Simulation summary

1. EuMgH₄ in No. 36: r²SCAN with spin–orbit coupling spin magnetisation 1.16 T
2. Na₂SiN₂ in No. 60: DFT-r2SCAN electron density of states mass 0.39 m_e, effective density of conduction states at 300 K 6.1e+18 per cm³, distance to the next conduction band 1.57 eV, hole mass 2.1 m_e, hole density of states mass 5.2 m_e, effective density of valence states at 300 K 3e+20 per cm³
3. Ba6Au3O in Cmc21: DFT-r2SCAN states at the Fermi level per eV per atom of its element (Ba 5d) 0.94, states at the Fermi level per eV per atom of its element (Au 5d) 0.032, states at the Fermi level per eV per atom of its element (O 2p) 0.063
4. In(SeO₃)F in No. 2: r²SCAN with spin–orbit coupling r2SCAN gap with the coupling 3.64 eV
5. ordered Ba₃Sb₀.₅P₁.₅ in No. 11: r²SCAN+rVV10 bulk over shear modulus 2.48, longitudinal sound speed 3.27 km/s, transverse sound speed 1.67 km/s, mean sound speed 1.87 km/s, Debye temperature 163 K, minimum lattice thermal conductivity 0.32 W/(m K)
6. VFe₂Ir₅ in No. 42: DFT-r2SCAN energy of formation -0.3 eV/atom
7. HfZr2Ni3PdAs4 in Pm: DFT-r2SCAN elastic constant (C44) 74.2 GPa, elastic constant (C55) 60.0 GPa, elastic constant (C66) 75.4 GPa, elastic constant (C15) -3.2 GPa, elastic constant (C25) 1.9 GPa, elastic constant (C35) -17.0 GPa
8. VCu₂Au₃ in No. 123: DFT-r2SCAN mean Bader basin volume (V) 11.0 Å³, mean Bader basin volume (Cu) 11.0 Å³, mean Bader basin volume (Au) 19.1 Å³
9. Ca₅Sb₂As₂ in No. 64: r²SCAN with spin–orbit coupling valence spin splitting 0.00 meV, valence spin splitting coefficient α 0.00 eV Å, conduction spin splitting 0.00 meV, conduction spin splitting coefficient α 0.00 eV Å
10. PdAsSe in No. 14: DFT-r2SCAN energy of formation -0.4 eV/atom
11. Pd8Si2Te in C2/m: DFT-r2SCAN permittivity at 633 nm (ε1) -4.4, permittivity at 633 nm (ε2) 18
12. Mo₄GaSiC₂ in No. 187: DFT-r2SCAN mean Bader basin volume (Mo) 13.4 Å³, mean Bader basin volume (Ga) 16.9 Å³, mean Bader basin volume (Si) 15.3 Å³, mean Bader basin volume (C) 9.3 Å³
13. Y₅GeBi₄ in No. 87: r²SCAN+rVV10 states at the Fermi level per eV per atom of its element (Y 4d) 0.19, states at the Fermi level per eV per atom of its element (Ge 4s) 0.002, states at the Fermi level per eV per atom of its element (Ge 4p) 0.49, states at the Fermi level per eV per atom of its element (Bi 6s) 0.002, states at the Fermi level per eV per atom of its element (Bi 6p) 0.28
14. Pd₇Pt₂Ga₂ in No. 44: DFT-r2SCAN electrons per atom (filled shells, Ga 4p) 2.0, band centre from the Fermi level (filled shells, Ga 4p) -3.79 eV
15. RhZn₂ in No. 62: DFT-r2SCAN plasma frequency 4.60 eV, rms Fermi velocity 5.83 ×10⁵ m/s, resistivity times mean free path 14.1 ×10⁻¹⁶ Ω m², lowest plasma frequency 3.41 eV, highest plasma frequency 5.43 eV, resistivity times mean free path along best axis 10.6 ×10⁻¹⁶ Ω m²
16. Pd₁₄AuZn in No. 38: DFT-r2SCAN electrons per atom (filled shells, Pd 4d) 9.3, band centre from the Fermi level (filled shells, Pd 4d) -2.50 eV, electrons per atom (filled shells, Au 5d) 9.7, band centre from the Fermi level (filled shells, Au 5d) -4.29 eV, electrons per atom (filled shells, Zn 3d) 10, band centre from the Fermi level (filled shells, Zn 3d) -7.02 eV
17. Sc2Rh in Fd-3m: DFT-r2SCAN electrons per atom (filled shells, Sc 3d) 1.8, band centre from the Fermi level (filled shells, Sc 3d) -1.63 eV, electrons per atom (filled shells, Rh 4d) 8.5, band centre from the Fermi level (filled shells, Rh 4d) -2.60 eV
18. MgMnPt2 in I4/mmm: DFT-r2SCAN states at the Fermi level 0.19 per eV per atom
19. Ag₆InSb in No. 25: DFT-r2SCAN reflectance (450 nm) 62 %, reflectance (550 nm) 67 %, reflectance (633 nm) 69 %, reflectance (650 nm) 69 %
20. ZnPdF5 in C2/c: DFT-r2SCAN electrons per atom (filled shells, Zn 3d) 9.9, band centre from the valence band top (filled shells, Zn 3d) -4.43 eV, electrons per atom (filled shells, Pd 4d) 7.9, band centre from the valence band top (filled shells, Pd 4d) -2.84 eV, electrons per atom (filled shells, F 2p) 5.6, band centre from the valence band top (filled shells, F 2p) -3.98 eV
21. TiNiIrAl in No. 216: DFT-r2SCAN gap slope with pressure -1.2 meV/GPa, calculated gap slope with log volume 0.24 eV, calculated least direct gap slope with log volume 0.27 eV, log moment slope with log volume 0.84, hydrostatic bulk modulus 211 GPa
22. SrCeAg₂F₈ in No. 47: DFT-HSE06 calculated least direct gap 1.67 eV, calculated band gap with spin-orbit coupling 1.51 eV, calculated least direct gap with spin-orbit coupling 1.51 eV
23. SrCa₆O(PO₄)₄ in No. 166: DFT-r2SCAN bulk over shear modulus 2.10, longitudinal sound speed 6.97 km/s, transverse sound speed 3.76 km/s, mean sound speed 4.20 km/s, Debye temperature 535 K, minimum lattice thermal conductivity 1.5 W/(m K)
24. NiRh₂Pt in No. 139: DFT-r2SCAN calculated band gap with spin-orbit coupling 0.00 eV